Simulation summary

Calculations on Cs<sub>2</sub>GeSe<sub>4</sub> (space group C2/m) with r²SCAN+rVV10 yield a 11 component of the elastic stiffness tensor in Voigt notation of 33.9 GPa, a 12 component of the elastic stiffness tensor in Voigt notation of 7.1 GPa, a 13 component of the elastic stiffness tensor in Voigt notation of 11.9 GPa, a 22 component of the elastic stiffness tensor in Voigt notation of 33.3 GPa, a 23 component of the elastic stiffness tensor in Voigt notation of 6.3 GPa and a 33 component of the elastic stiffness tensor in Voigt notation of 30.1 GPa.

With r²SCAN, we obtain for Y2ScRhAl3Ge2 (space group Amm2) a 44 component of the elastic stiffness tensor in Voigt notation of 68.9 GPa, a 55 component of the elastic stiffness tensor in Voigt notation of 98.4 GPa and a 66 component of the elastic stiffness tensor in Voigt notation of 99.9 GPa.

With r²SCAN+rVV10, we obtain for RbTlSe<sub>5</sub> (space group Cm) a 11 component of the elastic stiffness tensor in Voigt notation of 39.9 GPa, a 12 component of the elastic stiffness tensor in Voigt notation of 22.3 GPa, a 13 component of the elastic stiffness tensor in Voigt notation of 20.9 GPa, a 22 component of the elastic stiffness tensor in Voigt notation of 32.9 GPa, a 23 component of the elastic stiffness tensor in Voigt notation of 15.4 GPa and a 33 component of the elastic stiffness tensor in Voigt notation of 39.9 GPa.

Calculations on Ti2VC3 (space group Immm) with r²SCAN yield a 44 component of the elastic stiffness tensor in Voigt notation of 201 GPa, a 55 component of the elastic stiffness tensor in Voigt notation of 224 GPa and a 66 component of the elastic stiffness tensor in Voigt notation of 201 GPa.

With r²SCAN, we obtain for BaLa<sub>2</sub>Sc<sub>2</sub>O<sub>7</sub> (space group P4<sub>2</sub>/mnm) a 11 component of the elastic stiffness tensor in Voigt notation of 225 GPa, a 12 component of the elastic stiffness tensor in Voigt notation of 89.2 GPa, a 13 component of the elastic stiffness tensor in Voigt notation of 104 GPa, a 33 component of the elastic stiffness tensor in Voigt notation of 230 GPa, a 44 component of the elastic stiffness tensor in Voigt notation of 77.9 GPa and a 66 component of the elastic stiffness tensor in Voigt notation of 78.8 GPa.

With r²SCAN, we obtain for VPt<sub>6</sub>Zn (space group P4/mmm) a 11 component of the elastic stiffness tensor in Voigt notation of 352 GPa, a 12 component of the elastic stiffness tensor in Voigt notation of 193 GPa, a 13 component of the elastic stiffness tensor in Voigt notation of 196 GPa, a 33 component of the elastic stiffness tensor in Voigt notation of 343 GPa, a 44 component of the elastic stiffness tensor in Voigt notation of 113 GPa and a 66 component of the elastic stiffness tensor in Voigt notation of 117 GPa.

Calculations on AgScHfS<sub>4</sub> (space group Imma) with r²SCAN yield a 11 component of the elastic stiffness tensor in Voigt notation of 126 GPa, a 12 component of the elastic stiffness tensor in Voigt notation of 47.0 GPa, a 13 component of the elastic stiffness tensor in Voigt notation of 62.3 GPa, a 22 component of the elastic stiffness tensor in Voigt notation of 110 GPa, a 23 component of the elastic stiffness tensor in Voigt notation of 66.7 GPa and a 33 component of the elastic stiffness tensor in Voigt notation of 99.3 GPa.

With r²SCAN, we obtain for Ni<sub>5</sub>Ga<sub>2</sub>Al (space group Cmmm) a 44 component of the elastic stiffness tensor in Voigt notation of 98.7 GPa, a 55 component of the elastic stiffness tensor in Voigt notation of 106 GPa and a 66 component of the elastic stiffness tensor in Voigt notation of 126 GPa.

With r²SCAN, we obtain for Ag4ZnGa7 (space group P-3m1) a 11 component of the elastic stiffness tensor in Voigt notation of 90.9 GPa, a 12 component of the elastic stiffness tensor in Voigt notation of 73.3 GPa, a 13 component of the elastic stiffness tensor in Voigt notation of 59.7 GPa, a 33 component of the elastic stiffness tensor in Voigt notation of 169 GPa, a 44 component of the elastic stiffness tensor in Voigt notation of 31.7 GPa and a 14 component of the elastic stiffness tensor in Voigt notation of -7.4 GPa.

With r²SCAN, we obtain for Nd<sub>2</sub>(HPO<sub>3</sub>)<sub>3</sub>·H<sub>2</sub>O (space group P2<sub>1</sub>/c) a 44 component of the elastic stiffness tensor in Voigt notation of 32.3 GPa, a 55 component of the elastic stiffness tensor in Voigt notation of 32.6 GPa, a 66 component of the elastic stiffness tensor in Voigt notation of 25.7 GPa, a 15 component of the elastic stiffness tensor in Voigt notation of 5.2 GPa, a 25 component of the elastic stiffness tensor in Voigt notation of -6.0 GPa and a 35 component of the elastic stiffness tensor in Voigt notation of -0.1 GPa.

With r²SCAN, we obtain for Sc3Cu4Ge4 (space group Immm) a 11 component of the elastic stiffness tensor in Voigt notation of 222 GPa, a 12 component of the elastic stiffness tensor in Voigt notation of 75.9 GPa, a 13 component of the elastic stiffness tensor in Voigt notation of 61.3 GPa, a 22 component of the elastic stiffness tensor in Voigt notation of 200 GPa, a 23 component of the elastic stiffness tensor in Voigt notation of 72.4 GPa and a 33 component of the elastic stiffness tensor in Voigt notation of 225 GPa.

With r²SCAN, we obtain for Lu2Ni2In (space group P4/mbm) a 11 component of the elastic stiffness tensor in Voigt notation of 147 GPa, a 12 component of the elastic stiffness tensor in Voigt notation of 76.0 GPa, a 13 component of the elastic stiffness tensor in Voigt notation of 78.1 GPa, a 33 component of the elastic stiffness tensor in Voigt notation of 125 GPa, a 44 component of the elastic stiffness tensor in Voigt notation of 57.4 GPa and a 66 component of the elastic stiffness tensor in Voigt notation of 49.9 GPa.

With r²SCAN, we obtain for Sc<sub>2</sub>Co<sub>2</sub>Zn (space group C2/c) a 11 component of the elastic stiffness tensor in Voigt notation of 154 GPa, a 12 component of the elastic stiffness tensor in Voigt notation of 72.3 GPa, a 13 component of the elastic stiffness tensor in Voigt notation of 80.8 GPa, a 22 component of the elastic stiffness tensor in Voigt notation of 140 GPa, a 23 component of the elastic stiffness tensor in Voigt notation of 80.2 GPa and a 33 component of the elastic stiffness tensor in Voigt notation of 154 GPa.

Calculations on Sc4Ir7Ga6 (space group Im-3m) with r²SCAN yield a 11 component of the elastic stiffness tensor in Voigt notation of 284 GPa, a 12 component of the elastic stiffness tensor in Voigt notation of 128 GPa and a 44 component of the elastic stiffness tensor in Voigt notation of 77.0 GPa.

Calculations on ZnBeS<sub>2</sub> (space group Pmc2<sub>1</sub>) with r²SCAN yield a 11 component of the elastic stiffness tensor in Voigt notation of 150 GPa, a 12 component of the elastic stiffness tensor in Voigt notation of 57.3 GPa, a 13 component of the elastic stiffness tensor in Voigt notation of 40.9 GPa, a 22 component of the elastic stiffness tensor in Voigt notation of 159 GPa, a 23 component of the elastic stiffness tensor in Voigt notation of 44.9 GPa and a 33 component of the elastic stiffness tensor in Voigt notation of 187 GPa.

Calculations on ThGa2 (space group I41/amd) with r²SCAN yield a 11 component of the elastic stiffness tensor in Voigt notation of 163 GPa, a 12 component of the elastic stiffness tensor in Voigt notation of 73.7 GPa, a 13 component of the elastic stiffness tensor in Voigt notation of 60.2 GPa, a 33 component of the elastic stiffness tensor in Voigt notation of 211 GPa, a 44 component of the elastic stiffness tensor in Voigt notation of 80.0 GPa and a 66 component of the elastic stiffness tensor in Voigt notation of 89.1 GPa.

Calculations on Zr<sub>4</sub>CN<sub>3</sub> (space group R-3m) with r²SCAN yield a 11 component of the elastic stiffness tensor in Voigt notation of 467 GPa, a 12 component of the elastic stiffness tensor in Voigt notation of 141 GPa, a 13 component of the elastic stiffness tensor in Voigt notation of 155 GPa, a 33 component of the elastic stiffness tensor in Voigt notation of 445 GPa, a 44 component of the elastic stiffness tensor in Voigt notation of 183 GPa and a 14 component of the elastic stiffness tensor in Voigt notation of -26.3 GPa.

Calculations on CaCoGe<sub>2</sub>O<sub>6</sub> (space group C2/c) with r²SCAN+U yield a 44 component of the elastic stiffness tensor in Voigt notation of 53.8 GPa, a 55 component of the elastic stiffness tensor in Voigt notation of 38.5 GPa, a 66 component of the elastic stiffness tensor in Voigt notation of 56.2 GPa, a 15 component of the elastic stiffness tensor in Voigt notation of 18.2 GPa, a 25 component of the elastic stiffness tensor in Voigt notation of 9.0 GPa and a 35 component of the elastic stiffness tensor in Voigt notation of 12.2 GPa.

With r²SCAN, we obtain for BaSn<sub>5</sub> (space group Immm) a 11 component of the elastic stiffness tensor in Voigt notation of 78.0 GPa, a 12 component of the elastic stiffness tensor in Voigt notation of 22.4 GPa, a 13 component of the elastic stiffness tensor in Voigt notation of 40.2 GPa, a 22 component of the elastic stiffness tensor in Voigt notation of 75.1 GPa, a 23 component of the elastic stiffness tensor in Voigt notation of 21.4 GPa and a 33 component of the elastic stiffness tensor in Voigt notation of 57.3 GPa.

With r²SCAN, we obtain for Sr<sub>6</sub>NiPd (space group P-31c) a 11 component of the elastic stiffness tensor in Voigt notation of 31.5 GPa, a 12 component of the elastic stiffness tensor in Voigt notation of 10.6 GPa, a 13 component of the elastic stiffness tensor in Voigt notation of 10.4 GPa, a 33 component of the elastic stiffness tensor in Voigt notation of 38.2 GPa, a 44 component of the elastic stiffness tensor in Voigt notation of 9.8 GPa and a 15 component of the elastic stiffness tensor in Voigt notation of -1.2 GPa.

Calculations on Na<sub>3</sub>GaSe<sub>3</sub> (space group P2<sub>1</sub>/c) with r²SCAN+rVV10 yield a 44 component of the elastic stiffness tensor in Voigt notation of 10.3 GPa, a 55 component of the elastic stiffness tensor in Voigt notation of 13.1 GPa, a 66 component of the elastic stiffness tensor in Voigt notation of 7.8 GPa, a 15 component of the elastic stiffness tensor in Voigt notation of -1.0 GPa, a 25 component of the elastic stiffness tensor in Voigt notation of 5.1 GPa and a 35 component of the elastic stiffness tensor in Voigt notation of -0.1 GPa.

Calculations on CaAu<sub>6</sub>Zn<sub>2</sub> (space group P6/mmm) with r²SCAN yield a 11 component of the elastic stiffness tensor in Voigt notation of 135 GPa, a 12 component of the elastic stiffness tensor in Voigt notation of 84.1 GPa, a 13 component of the elastic stiffness tensor in Voigt notation of 67.4 GPa, a 33 component of the elastic stiffness tensor in Voigt notation of 150 GPa and a 44 component of the elastic stiffness tensor in Voigt notation of 17.4 GPa.

With r²SCAN+rVV10, we obtain for MgInAlTe<sub>4</sub> (space group I-4) a 11 component of the elastic stiffness tensor in Voigt notation of 42.5 GPa, a 12 component of the elastic stiffness tensor in Voigt notation of 22.7 GPa, a 13 component of the elastic stiffness tensor in Voigt notation of 23.8 GPa, a 33 component of the elastic stiffness tensor in Voigt notation of 43.6 GPa, a 44 component of the elastic stiffness tensor in Voigt notation of 22.9 GPa and a 66 component of the elastic stiffness tensor in Voigt notation of 22.7 GPa.

With r²SCAN+rVV10, we obtain for ordered Hf<sub>0.5</sub>Zr<sub>0.5</sub>Se<sub>0.5</sub>S<sub>2.5</sub> (space group Pm) a 11 component of the elastic stiffness tensor in Voigt notation of 112 GPa, a 12 component of the elastic stiffness tensor in Voigt notation of 24.7 GPa, a 13 component of the elastic stiffness tensor in Voigt notation of 13.3 GPa, a 22 component of the elastic stiffness tensor in Voigt notation of 157 GPa, a 23 component of the elastic stiffness tensor in Voigt notation of 16.3 GPa and a 33 component of the elastic stiffness tensor in Voigt notation of 49.3 GPa.